An O atom (bonded to 3 In and 1 Ga; 2.85 Å from the defect) at interstitial H (charge -1; as H on metal; nearest metals In at 1.8 Å, In at 2.0 Å, Ga at 2.7 Å, In at 3.5 Å and In at 3.6 Å) in amorphous In-Ga oxide (In:Ga = 2:1) was studied in HSE06 on r2SCAN geometries (remark: such values missed their lab check; a learned potential made the glass; usually not the lowest form at this charge; includes a lasting rearrangement of the glass), where its quadrupole coupling C_Q of ¹⁷O equals -3.23 MHz.

Within HSE06 on r2SCAN geometries, an O atom (bonded to 1 In, 1 Ga and 2 Zn; 3.34 Å from the defect) at an O vacancy with two H 3.6 and 3.9 Å away (charge +2; as one H on metal and a hydroxyl; the missing O was bonded to 1 In and 3 Zn; the metals nearest to the vacant site are Zn at 1.7 Å, Zn at 2.2 Å, Zn at 2.2 Å, In at 2.5 Å and Zn at 3.0 Å) in amorphous In-Ga-Zn oxide (In:Ga:Zn = 2:1:3) (remark: such values missed their lab check; a learned potential made the glass) is found to have a quadrupole coupling C_Q of ¹⁷O of 4.29 MHz.

Within harmonic transition-state theory on RPBE//rev-vdW-DF2, ligand loss from adsorbed Mo(N(CH3)2)4 to adsorbed Mo(N(CH3)2)3 plus adsorbed N(CH3)2 on the (321) face of molybdenum precovered with 10.8 O per nm² (1.67 nm² of surface per periodic cell) (remark: the layer rearranges into a higher form than its reference, and a lower one may exist; the barrier may be far too high, as the path may not begin at the reactant's lowest pose; may be too fast, as any rise to the separated fragments isn't counted) is found to have a log10 of the forward rate constant in s⁻¹ (200 °C) of 4.9, a log10 of the forward rate constant in s⁻¹ (300 °C) of 6.3 and a log10 of the forward rate constant in s⁻¹ (400 °C) of 7.3.

The reaction B-O + HCl → B-Cl + H-O of one molecule with one B-O bond in amorphous Si30B8O72 (borosilicate glass, 4 B : 15 Si) (one site chosen for a low-lying TS, bond length 1.37 Å, attacked B neighbors: 3 O, leaving O neighbors: 1 B + 1 Si, B–O–Si angle: 130°) was studied in PBE0-D3(BJ) on r2SCAN+rVV10 geometries (remark: the glass is a bond-switching model; the attacked bond doesn't fully break), where its calculated gap of the cell at Γ (at the transition state) equals 7.20 eV and its calculated gap of the cell at Γ (in the product) equals 7.45 eV.

cadmium(II) telluride [No. 216] (fully relaxed (001)[100] shear deformation) was studied in r2SCAN (remark: this method missed its lab check), where its ideal shear strength (first peak of the true stress) equals 5.06 GPa and its ratio of the ideal strength to the shear modulus equals 0.253.

the reactant complex of the gas-phase abstraction Mo((CH3)3CN)2Cl2 + H → Mo(CH3C(CH2)(CH3)N)((CH3)3CN)Cl2 + H2 (spin multiplicity 2) was studied in ωB97X-D3(BJ), where its C-H distance (bond that the reaction breaks) equals 1.10 Å, its C-H Mayer bond order (bond that the reaction breaks) equals 0.97, its H-H distance (bond that the reaction forms) equals 3.19 Å and its H-H Mayer bond order (bond that the reaction forms) equals 0.00.

Al(CH3CH(CH2)CH3)2(acac) adsorbed on Al-terminated NiAl(100) (acac: acetylacetonate) was studied in r2SCAN+rVV10//rev-vdW-DF2 (remark: the same calculation in rev-vdW-DF2 missed its lab check), where its adsorption energy (negative if bound) equals -3.77 eV and its formation energy (against Al(s), CH4(g), H2O(g) and H2(g)) equals 6.00 eV.

The ligand transfer F* + SiCl4 → Cl* + SiFCl3, which hands Cl to a top Zr atom (originally bonded to 5 F and 3 O; already with 1 Cl in place of as many F) on fluorinated m-ZrO2(-111), F areal density 18.0 × 10¹⁴ cm⁻² (simulation cell with a 1.33 nm² cross-section parallel to the surface) was studied in RPBE//r2SCAN+rVV10 (remark: r2SCAN+rVV10 missed its lab check on barriers; a higher saddle may lie on the way; the product has a lower form; the starting surface has a lower form; the surface is metastable, as it has a lower form), where its overall barrier (largest rise from any state to a later one, desorption included) equals 2.52 eV.

Within DD-PBE0 on HSE06 geometries, In on Hf's site next to Zr on Hf's site in monoclinic HfO2 [P21/c] (charge 0, spin 1/2, about C1 symmetry, nucleus: In with 7 O at 2.09 to 2.49 Å, part of the defect, 2.49 Å from the atom with the most spin) (remark: the isotropic part lacks core polarization) is found to have an isotropic ¹¹⁵In hyperfine coupling a of -124 MHz and an axial ¹¹⁵In hyperfine coupling b (A∥ = a + 2b) of 2.75 MHz.

Within ωB97M-V//r2SCAN+rVV10, SiH2I2 adsorbed on fluorinated bixbyite Y2O3(111), with 3.1 bridging F per nm² (coverage 0.52 per nm², reacted: split into SiH2I (on O and Y) and I (on Y), 1 I-Si bond opened) (remark: not checked against measurements; other products may be lower) is found to have a reactive adsorption energy from the gas (negative if exothermic) of -3.47 eV.

Within r2SCAN, an O atom (bonded to 3 In; 3.19 Å from the defect) at interstitial H (charge -1; as H on metal; nearest metals In at 1.9 Å, In at 2.0 Å, In at 2.9 Å, In at 3.1 Å and In at 3.3 Å) in amorphous indium-zinc oxide (5:1 In:Zn) (remark: not checked against measurements; a learned potential made the glass; usually not the lowest form at this charge; includes a lasting rearrangement of the glass; without the cell's charged background, about 0.2 eV higher per unit of positive charge; with the core hole its sign may differ) is found to have an initial-state O 1s binding-energy shift (relative to its element's mean in the defect-free film) of -0.39 eV and an initial-state O 1s binding-energy shift (relative to the same atom without the defect) of 0.10 eV.

Within r2SCAN, AlAs (F-43m) with Se on 1.56% of the As sites (3.4×10²⁰ cm⁻³) (periodic array of neutral dopants, at the undoped r2SCAN lattice, no spin-orbit coupling) (remark: not checked against measurements) is found to have a dopant scattering potential for electrons (rms matrix element times cell volume, between states 1.11 Å⁻¹ apart and 0.00 eV from the band edge) of 75 eV Å³.

Na replacing Ru in Ru2Al3 [No. 139] was studied in r2SCAN, where its Bader charge of Na equals 0.72 e, its magnetic moment of Na equals 0 μB, its relaxation volume equals 9.0 Å³, its shortest Na-Al distance equals 2.72 Å and its shortest Na-Ru distance equals 2.79 Å.

Within rev-vdW-DF2, solid Mn(C13H23)2 (C13H23 has SMILES C=C(C=C([CH2-])C(C)(C)C)C(C)(C)C) (C2/c phase, molecular solid, 4 formula units in each primitive cell) is found to have a density of 1.110 g/cm³ and a lattice constant along the unique axis of 11.858 Å.

Interstitial H complexed with S at a substitutional site in cubic diamond (carbon) (ground-state configuration in each charge state) was studied in HSE06, where its relaxation volume (charge +1, Fermi level at the valence band top) equals 9.8 Å³, its relaxation volume (charge +1, Fermi level at the conduction band bottom) equals 10.7 Å³, its slope of the formation energy with tensile biaxial strain in the (001) plane (charge +1, Fermi level at the valence band top) equals -506 meV/%, its slope of the formation energy with tensile strain under uniaxial stress along [110] (charge +1, Fermi level at the valence band top, minimum over orientations) equals -298 meV/% and its slope of the formation energy with tensile strain under uniaxial stress along [110] (charge +1, Fermi level at the valence band top, maximum over orientations) equals -203 meV/%.

nitrogen on the oxygen site near the interface of SiO2 on polar-face GaN (1.3 Å into amorphous SiO2 from interface 1 (Ga face, (0001), of GaN), site bonded to 1 Ga + 1 Si) was studied in TASK (remark: one site in one model; the same calculation in HSE06 missed its lab check), where its transition level above valence band of GaN (0/-1) equals 1.33 eV.

Within r2SCAN, vacancy-mediated Ni diffusion on the Zr sublattice in B1 zirconium(III) nitride (path: the lowest for long-range travel) (remark: not checked against measurements) is found to have a migration barrier of 2.63 eV.

Within ωB97X-D3(BJ), the transition state of the gas-phase oxidative addition Ir(hfac)(CO)2 + NH3 → IrH(hfac)(NH2)(CO)2 (singlet path; hfac: hexafluoroacetylacetonate) is found to have a N-H distance (breaking bond) of 1.51 Å, a N-H Mayer bond order (breaking bond) of 0.37, a Ir-N distance (forming bond) of 2.04 Å, a Ir-N Mayer bond order (forming bond) of 0.69, a Ir-H distance (forming bond) of 1.63 Å and a Ir-H Mayer bond order (forming bond) of 0.63.

Cl on O's site next to Ge on Al's site in α-Al2O3 [R-3c] (charge +1, spin 1/2, about C1 symmetry, nucleus: Ge with 5 O at 1.83 to 2.21 Å and 1 Cl at 2.38 Å, part of the defect and with the most spin) was studied in r2SCAN on HSE06 geometries (remark: this charge is never the stable one), where its quadrupole coupling eQVzz/h of ⁷³Ge equals 34.7 MHz and its net spin on the atom (in its Voronoi cell) equals 0.387 electrons.

Within r2SCAN, an In atom (bonded to 5 O; 3.73 Å from the defect) at an O vacancy (charge +2; the missing O was bonded to 2 In and 1 Zn; nearest metals Zn at 2.2 Å, In at 2.6 Å, In at 2.6 Å, Zn at 2.9 Å and In at 3.1 Å) in amorphous phase of In-Ga-Zn-O with 3:1:2 cation stoichiometry (remark: such values missed their lab check, which had only other elements; a learned potential made the glass) is found to have a quadrupole coupling C_Q of ¹¹⁵In of 101 MHz and a field-gradient asymmetry η of 0.12.

Within HSE06, Br on O's site in bixbyite In2O3 [Ia-3] (net spin 1 μB at charge +2 and 0 μB at charge +1) is found to have a mass-weighted displacement ΔQ between the charge states (+2/+1) of 4.63 amu^½ Å and a largest displacement of an atom between the charge states (+2/+1) of 0.30 Å.

Ta on Sn's site next to a vacancy of Sn in rutile SnO2 [P42/mnm] (charge -2, spin 1/2, about C1 symmetry, nucleus: O with 2 Sn at 2.07 to 2.10 Å, with the most spin) was studied in r2SCAN on HSE06 geometries, where its quadrupole coupling eQVzz/h of ¹⁷O equals -12.9 MHz and its net spin on the atom (in its Voronoi cell) equals 0.845 electrons.

Re on Ta's site in amorphous Ir45Ta55 (mean over sites) was studied in PBEsol on r2SCAN geometries (remark: not checked against measurements; a learned potential made the glass; only 2 sites gave a value; sites were chosen for an easy hop of the host's atom), where its binding energy to a neighbouring Ta vacancy (positive if they attract) equals -0.84 eV and its barrier to hop into a neighbouring Ta vacancy equals 1.00 eV.

A N vacancy defect complexed with C replacing B in h-boron nitride [No. 194] (at the measured lattice, charge +1, Cs symmetry, atom: the defect's C, with 2 N as neighbours) was studied in r2SCAN, where its bond angle N-C-N equals 124 degrees.